DFT results

| compound | system | method | remark | result |
|---|---|---|---|---|
| unmodified molybdenum (110) | ordered monolayer of the phosphonic acid C18H39O3P (R-PO(OH)2 → RPO3H* + ½ H2, R = octadecyl), coverage 3.58 molecules nm⁻², 1 per surface cell | optB88-vdW on rev-vdW-DF2 geometries | not checked against measurements | per-molecule reaction energy ΔE_r (from the uncoated surface and gaseous reactant, ΔE_r < 0 favorable) -4.83 eV |
| bare m-HfO2(001) surface | ordered monolayer of the carboxylic acid C11H5F17O2 (R-COOH → RCOO* + H*, R = 1H,1H,2H,2H-perfluorodecyl, H* on a surface anion), coverage 1.9 molecules nm⁻², 1 per surface cell | BEEF-vdW on rev-vdW-DF2 geometries | not checked against measurements; includes a rearrangement of the surface | per-molecule reaction energy ΔE_r (from the uncoated surface and gaseous reactant, ΔE_r < 0 favorable) -3.14 eV |
| bare (100) surface of TiN | ordered monolayer of the amine C18H39N (R-NH2 → RNH2*, R = octadecyl), coverage 4.48 molecules nm⁻², 2 per surface cell | r²SCAN+rVV10 on rev-vdW-DF2 geometries | not checked against measurements | per-molecule reaction energy ΔE_r (from the uncoated surface and gaseous reactant, ΔE_r < 0 favorable) -2.40 eV; bare-substrate work function 2.78 eV |
| pristine α-Al2O3(0001) | ordered monolayer of the phosphonic acid C18H39O3P (R-PO(OH)2 → RPO3H* + H*, R = octadecyl, H* on a surface anion), coverage 5.11 molecules nm⁻², 1 per surface cell | BEEF-vdW on rev-vdW-DF2 geometries | not checked against measurements; protons moved, so the layer isn't quite the equation's product; includes a rearrangement of the surface | per-molecule reaction energy ΔE_r (from the uncoated surface and gaseous reactant, ΔE_r < 0 favorable) -3.71 eV |
| bare (111) surface of Cu2O | ordered monolayer of the phosphonic acid C11H25O3P (R-PO(OH)2 → RPO3H* + H*, R = undecyl, H* on a surface anion), coverage 3.23 molecules nm⁻², 1 per surface cell | rev-vdW-DF2 | not checked against measurements; a non-stoichiometric surface may be more stable; includes a rearrangement of the surface | per-molecule reaction energy ΔE_r (from the uncoated surface and gaseous reactant, ΔE_r < 0 favorable) -2.98 eV; ΔE_rxn per unit area (vs uncoated surface + gas, negative if exothermic) -9.6 eV/nm² |
| unmodified cobalt (0001) | ordered monolayer of the carboxylic acid C7H6O2 (R-COOH → RCOO* + ½ H2, R = phenyl), coverage 4.76 molecules nm⁻², 2 per surface cell | rev-vdW-DF2 | not checked against measurements | per-molecule reaction energy ΔE_r (from the uncoated surface and gaseous reactant, ΔE_r < 0 favorable) -1.45 eV; ΔE_rxn per unit area (vs uncoated surface + gas, negative if exothermic) -6.9 eV/nm²; bare-substrate work function 5.23 eV |
| unmodified copper (100) | ordered monolayer of the alkyne C14H26 (R-C≡CH → RCC* + ½ H2, R = dodecyl), coverage 5.26 molecules nm⁻², 2 per surface cell | optB88-vdW on rev-vdW-DF2 geometries | not checked against measurements | per-molecule reaction energy ΔE_r (from the uncoated surface and gaseous reactant, ΔE_r < 0 favorable) -2.29 eV |
| bare Ru(0001) | ordered monolayer of the thiol C2H6S (R-SH → RS* + ½ H2, R = ethyl), 4.54 molecules per nm², 2 per cell | rev-vdW-DF2 | not checked against measurements | per-molecule reaction energy ΔE_r (from the uncoated surface and gaseous reactant, ΔE_r < 0 favorable) -2.29 eV; ΔE_rxn per unit area (vs uncoated surface + gas, negative if exothermic) -10.4 eV/nm²; bare-substrate work function 5.33 eV |